We ran DFT-PBE on Ag2AuC6N6Rb3 (No. 2) and found that its energy of mixing ΔE_mix (reference states: RbAuC2N2 and RbAgC2N2, both in space group R-3) is -0.545 meV/atom.